DFT results

Q: What does hybrid DFT (HSE06) give for the (010) surface of ScAgF4 (P21/c) (7.8 Å film)?
A: The electron affinity is 3.43 eV.

Q: What does hybrid DFT (HSE06) give for the (010) surface of SrLaCuTe₃ (P2₁/m, No. 11) (8.7 Å slab)?
A: The electron affinity is 3.10 eV.

Task: estimate the DFT (PBEsol) result for the (100) surface of Sr₂Ca₂SbBiO (I4mm, No. 107) (9.5 Å slab).
Answer: electron affinity 2.56 eV

Task: estimate the SCAN result for the (010) surface of PbSn₅Te₆ (C2/m, No. 12) (13.4 Å slab).
Answer: electron affinity 4.09 eV

Q: What does GAM give for the (010) surface of SrYAuSe3 (P21/m) (6.1 Å film)?
A: The electron affinity is 3.41 eV.

Task: estimate the HSE12s result for the (010) surface of Sc2Te3 (P21/m) (10.1 Å film).
Answer: electron affinity 4.28 eV

Task: estimate the hybrid DFT (HSE06) result for a (010) surface slab of Ba₃In₂Bi₄ (film thickness ~7 Å, plane indexed on the ordered lattice) (remark: doubtful: this k-mesh is coarse for a metal).
Answer: electron affinity 3.05 eV

Q: What does DFT (PBEsol) give for the (100) surface of BaZnTiSe₄ (P4/nbm, No. 125) (12.2 Å slab)?
A: The electron affinity is 4.15 eV.

Q: What does rVV10 give for a sheet of Tl2ReBr6 (C2/m) (2 layers) (remark: not the ground state)?
A: The electron affinity is 5.03 eV.

Task: estimate the hybrid DFT (HSE06) result for the (11-20) surface of InMnGaF₆ (P312, No. 149) (8.1 Å slab).
Answer: electron affinity 2.38 eV

Q: What does DFT (r2SCAN) give for the (100) surface of Li₂ZnSiS₄ (I-4, No. 82) (8.3 Å slab)?
A: The electron affinity is 2.97 eV.

Q: What does r²SCAN+D4 give for the (100) surface of ordered In₀.₂Al₀.₈P₀.₈As₀.₂ (Imm2, No. 44) (7.9 Å slab)?
A: The electron affinity is 4.16 eV.

Q: What does DFT (PBEsol) give for the (11-20) surface of SrPtWO₆ (P312, No. 149) (7.9 Å slab) (remark: doubtful: a missing or small moment may come from starting with too little spin, or none)?
A: The electron affinity is 5.62 eV.

Task: estimate the DFT (r2SCAN) result for the (110) surface of zinc-blende beryllium polonide (F-43m, No. 216) (8.2 Å slab).
Answer: electron affinity 3.10 eV

Q: What does r²SCAN+rVV10 give for the (001) surface of Pb2SSe (I41/amd) (9.0 Å film)?
A: The electron affinity is 3.57 eV.

Task: estimate the DFT (r2SCAN) result for the (100) surface of ordered In₀.₇₅Ga₀.₂₅P (I-42m, No. 121) (5.8 Å slab).
Answer: electron affinity 4.21 eV